First-principles data

gaseous ZrOCl2, name: dichlorooxozirconium by CCSD(T)//ωB97X-D3(BJ) (remark: not checked against measurements) → vertical ionization potential 11.60 eV, IE_ad 10.81 eV, vertical electron affinity 1.88 eV, adiabatic electron affinity Eea 2.06 eV, vertical detachment energy (VDE) of the anion 2.14 eV
gaseous PCl2(OiPr), name: dichloro(isopropoxy)phosphine by r2SCAN-D4//ωB97X-D3(BJ) (remark: not checked against measurements) → vertical ionization potential 9.67 eV, IE_ad 8.78 eV, adiabatic electron affinity Eea 0.98 eV, vertical detachment energy (VDE) of the anion 3.12 eV
gaseous RuBr2, name: ruthenium dibromide by CCSD(T)//ωB97X-D3(BJ) (remark: not checked against measurements) → vertical ionization potential 9.58 eV, vertical electron affinity 2.74 eV, adiabatic electron affinity Eea 2.80 eV, vertical detachment energy (VDE) of the anion 2.84 eV
gaseous GaMe2(dmae), name: (2-dimethylaminoethoxo)dimethylgallium by PBE0-D3(BJ)//ωB97X-D3(BJ) (remark: not checked against measurements) → vertical ionization potential 8.03 eV, IE_ad 7.79 eV
gaseous GaCl(NH2)2, name: diamidochlorogallium by B2GP-PLYP-D3(BJ)//ωB97X-D3(BJ) → vertical ionization potential 9.59 eV
gaseous W(N2), name: (dinitrogen)tungsten by r2SCAN-D4//ωB97X-D3(BJ) (remark: not checked against measurements; includes a large, rough spin-orbit shift; a ground state's spin is unsure) → vertical ionization potential 6.83 eV, IE_ad 6.91 eV, vertical electron affinity 0.78 eV
gaseous MoF2(NH2), name: amidodifluoromolybdenum by r2SCAN-D4//ωB97X-D3(BJ) (remark: not checked against measurements) → vertical ionization potential 8.63 eV, IE_ad 8.21 eV, vertical electron affinity 0.59 eV
gaseous SiEt2Cl, name: chlorodiethylsilicon by B2GP-PLYP-D3(BJ)//ωB97X-D3(BJ) (remark: not checked against measurements) → vertical ionization potential 7.61 eV, IE_ad 6.49 eV, vertical electron affinity 0.73 eV, vertical detachment energy (VDE) of the anion 2.17 eV
gaseous SnF4(PH3), name: tetrafluoro(phosphine)tin by PBE0-D3(BJ)//ωB97X-D3(BJ) (remark: not checked against measurements) → vertical ionization potential 11.74 eV, IE_ad (cation made up of loosely associated fragments) 9.89 eV, vertical electron affinity 0.75 eV, EA_ad (anion is a loosely bound fragment complex) 2.05 eV, E(neutral) − E(anion) at the optimised anion geometry (weakly bound fragments) 4.18 eV
gaseous Mg(O2CH)2, name: bis(formato)magnesium by B2GP-PLYP-D3(BJ)//ωB97X-D3(BJ) (remark: not checked against measurements) → vertical ionization potential 11.59 eV, ionization energy (adiabatic, cation rearranged) 10.54 eV
gaseous TaO(OMe)3, name: trimethoxooxotantalum by r2SCAN-D4//ωB97X-D3(BJ) (remark: not checked against measurements) → vertical ionization potential 9.39 eV, IE_ad 9.13 eV
gaseous AlMe2(OEt), name: ethoxodimethylaluminium by PBE0-D3(BJ)//ωB97X-D3(BJ) (remark: not checked against measurements) → vertical ionization potential 9.33 eV, IE_ad 8.81 eV
gaseous SnCl4(PMe3), name: tetrachloro(trimethylphosphine)tin by r2SCAN-D4//ωB97X-D3(BJ) (remark: not checked against measurements) → vertical ionization potential 9.25 eV, IE_ad (cation made up of loosely associated fragments) 8.13 eV, vertical electron affinity 0.78 eV, adiabatic electron affinity Eea 2.01 eV, vertical detachment energy (VDE) of the anion 3.27 eV
gaseous Ru(allyl)Cl(CO)3, name: (allyl)tricarbonylchlororuthenium by ωB97M-V//ωB97X-D3(BJ) (remark: not checked against measurements) → vertical ionization potential 9.23 eV, IE_ad 8.42 eV, EA_ad (rearranged anion structure) 1.05 eV, vertical electron detachment energy of the rearranged anion 2.69 eV
gaseous Mo(O2CH)3, name: tris(formato)molybdenum by ωB97M-V//ωB97X-D3(BJ) (remark: not checked against measurements) → vertical ionization potential 8.87 eV, IE_ad 8.11 eV, vertical electron affinity 0.36 eV, adiabatic electron affinity Eea 1.18 eV, vertical detachment energy (VDE) of the anion 3.31 eV
gaseous GeMe2(iPr), name: isopropyldimethylgermanium by r2SCAN-D4//ωB97X-D3(BJ) (remark: not checked against measurements) → vertical ionization potential 7.13 eV, IE_ad 6.25 eV, vertical electron affinity 0.47 eV, adiabatic electron affinity Eea 1.24 eV, vertical detachment energy (VDE) of the anion 1.70 eV
gaseous Ga(iPr)3, name: triisopropylgallium by B2GP-PLYP-D3(BJ)//ωB97X-D3(BJ) → vertical ionization potential 8.23 eV
gaseous Ru(C2H4), name: (ethylene)ruthenium by r2SCAN-D4//ωB97X-D3(BJ) (remark: not checked against measurements) → vertical ionization potential 6.97 eV, IE_ad 6.91 eV, vertical electron affinity 0.55 eV, adiabatic electron affinity Eea 0.57 eV, vertical detachment energy (VDE) of the anion 0.55 eV
gaseous NiO2, name: nickel dioxide by CCSD(T)//ωB97X-D3(BJ) (remark: not checked against measurements; a ground state's spin is unsure) → vertical ionization potential 10.94 eV
gaseous Mo(NtBu)2H2, name: bis(tert-butylimido)dihydridomolybdenum by B2GP-PLYP-D3(BJ)//ωB97X-D3(BJ) (remark: not checked against measurements; spin-contaminated) → vertical ionization potential 9.41 eV, IE_ad 8.69 eV
gaseous SiFClBrI, name: bromochlorofluoroiodosilane by B2GP-PLYP-D3(BJ)//ωB97X-D3(BJ) → vertical ionization potential 10.19 eV, IE_ad 9.91 eV
gaseous MoO2Cl(OH), name: chloro(hydroxo)dioxomolybdenum by B2GP-PLYP-D3(BJ)//ωB97X-D3(BJ) (remark: not checked against measurements; spin-contaminated) → vertical ionization potential 12.23 eV
gaseous MnS, name: manganese monosulfide by PBE0-D3(BJ)//ωB97X-D3(BJ) (remark: not checked against measurements) → vertical ionization potential 8.14 eV, IE_ad 8.06 eV, vertical electron affinity 1.64 eV
gaseous MoMeCl5, name: pentachloro(methyl)molybdenum by B2GP-PLYP-D3(BJ)//ωB97X-D3(BJ) (remark: not checked against measurements) → vertical ionization potential 9.86 eV, ionization energy (adiabatic, cation rearranged) 6.99 eV, vertical electron affinity 3.65 eV, adiabatic electron affinity Eea 3.95 eV, vertical detachment energy (VDE) of the anion 4.02 eV